Calculated properties

crystal & space group & method & reflectance (450 nm) [%] & reflectance (550 nm) [%] & reflectance (633 nm) [%] & reflectance (650 nm) [%] \\
\hline
monoclinic La$_8$NiAl$_2$ & C2/m, #12 & DFT (r2SCAN) & 63 & 63 & 63 & 63 \\